First-principles data

DFT (r2SCAN) run on trigonal Mg₃Ga₃Si₂SbO₁₄ in No. 150 finished: E_f = -2.49 eV per atom
r²SCAN+rVV10 run on monoclinic MnNiV₂O₇ in No. 5 (remark: not the ground state) finished: maximum spin magnetic moment on a single atom = 4.135 μ_B
AFQMC run on trigonal ordered Mg₀.₅Cd₀.₅S in No. 156 finished: E_coh per atom = 3.416 eV per atom
r²SCAN+rVV10 run on tetragonal FeSbO₄ in No. 109, +2.4% biaxial strain in (001), no Poisson relaxation finished: net magnetization = 0.00 μB per atom
MACE-MPA-0 (machine-learned potential) run on cubic LiLaNiSi in No. 216 finished: lowest zone-centre optic mode frequency (negative when imaginary) = 103.6 cm^-1
MACE-MPA-0 (machine-learned potential) run on Cs2CuCl3Br in I4mm finished: average volume per atom = 33.9 Å3/atom
DFT (r2SCAN) run on rhombohedral B₅Al₂As₃Sb₄ in No. 160 finished: E_f = 0.29 eV per atom
DFT (LDA) run on tetragonal LaAgOSe in No. 129 finished: average volume per atom = 18.6 Å3/atom
DFT (r2SCAN) run on orthorhombic HfCoGe in No. 62 (remark: doubtful: the average over energy may be far from the value at the Fermi level itself, and can even change the other way) finished: near-Fermi-level density of states (DOS, window half-width ≈ 0.4 eV) = 0.655 states/eV per atom
DFT (r2SCAN) run on hexagonal Au₉InSn₂ in No. 187, under biaxial strain of +3% in the (0001) plane finished: cell length a = 3.700 angstrom, D_calc = 13.92 g/cm^3, average nearest-neighbor distance = 2.776 angstrom, distance from tin to the closest atom in its first coordination shell = 2.796 angstrom, longest Sn bond length in the first coordination shell = 2.800 angstrom, out-of-plane strain ε⊥ for the (0001) orientation = -4.187 %
DFT (r2SCAN) run on trigonal RuAgF₆ in No. 163, under 5 GPa pressure finished: average electron effective mass = 2.52 m_0
r²SCAN+D3(BJ) run on C6H4Br2O2S in Pc finished: calculated energy band gap = 3.21 eV
DFT-PBEsol run on monoclinic Co₃PtNi₂ in No. 10 finished: average volume per atom = 11.4 Å3/atom
DFT (r2SCAN) run on tetragonal Ni₂CuAl in No. 123 finished: near-Fermi-level density of states (DOS, window half-width ≈ 0.2 eV) = 0.247 states/eV per atom, average vF = 4.883 10⁵ m/s, Voigt–Reuss–Hill shear modulus = 90.43 GPa, VRH Young's modulus = 233.6 GPa, elastic stiffness coefficient c11 = 278.3 GPa, elastic stiffness coefficient c12 = 116.2 GPa
DFT-PBEsol run on cubic CoCu₃ in No. 221 (remark: without LO-TO splitting) finished: highest phonon wavenumber at q = 0 (without LO–TO splitting) = 266 cm^-1
DFT-PBEsol run on tetragonal NiIn₄Ag in No. 123 finished: E_f = 0.00 eV per atom
AM05 run on orthorhombic YNiGe₂ in No. 63 finished: near-Fermi-level density of states (DOS, window half-width ≈ 0.2 eV) = 0.426 states/eV per atom
DFT-PBEsol run on tetragonal SrTe₃ in No. 113 finished: calculated energy band gap = 0.59 eV
TPSS run on monoclinic Sr₂LaInTe₄ in No. 10 (remark: doubtful: it includes the strain energy of another functional's geometry) finished: E_f = -1.42 eV per atom
PET-OMat-S (machine-learned potential) run on triclinic NbVB₂ in No. 2 finished: average volume per atom = 10.4 Å3/atom
DFT (LDA) run on tetragonal Mn₂FeCoC₄ in No. 82, under uniaxial strain of -3.6% in the [001] direction finished: near-Fermi-level density of states (DOS, window half-width ≈ 0.2 eV) = 0.562 states/eV per atom, spin polarisation in the vicinity of the Fermi level = -71.85 %, maximum spin magnetic moment on a single atom = 0.537 μ_B
DFT-PBEsol run on Mn2NiPd in P4/nmm (remark: not the ground state) finished: lowest zone-centre optic mode frequency (negative when imaginary) = 71.38 cm^-1
rev-vdW-DF2 run on hexagonal VSe₂ in No. 186 finished: net magnetization = 0.28 μB per atom
DFT-PBEsol run on LiVPO5 in Aem2 finished: net magnetization = 0.12 μB per atom
DFT-PBEsol run on monoclinic Pb₃S₂Te in No. 15 finished: average volume per atom = 28.2 Å3/atom
DFT-PBEsol run on monoclinic Pt₃Si, -3% biaxial strain in (100), no Poisson relaxation finished: near-Fermi-level density of states (DOS, window half-width ≈ 0.2 eV) = 0.211 states/eV per atom, E_strained − E_unstrained = 49.86 meV/atom, average in-plane stress (σxx + σyy)/2 (tensile > 0) = -19.85 GPa
DFT-PBEsol run on ScAuGa in P-6m2 finished: D_calc = 9.637 g/cm^3, average nearest-neighbor distance = 2.669 angstrom, cell length a = 4.373 angstrom, lattice constant c = 6.484 angstrom, mean bond length between the Sc site and its 14 nearest neighbours = 3.038 angstrom
HISS run on monoclinic HfW₃C₂N₂ in No. 12 finished: near-Fermi-level density of states (DOS, window half-width ≈ 0.2 eV) = 0.086 states/eV per atom
rMS-RPBEl run on cubic Ir₇Cd in No. 225 finished: average volume per atom = 14.5 Å3/atom
DFT-PBEsol run on orthorhombic Hf₃NbO₈ in No. 65 finished: average volume per atom = 10.6 Å3/atom
PET-MAD-S 1.6 (machine-learned potential) run on tetragonal Nb₂Ga in No. 139 finished: B0 = 146 GPa
DFT-PBEsol run on orthorhombic In₅NSb₄ in No. 65 finished: near-Fermi-level density of states (DOS, window half-width ≈ 0.2 eV) = 0.466 states/eV per atom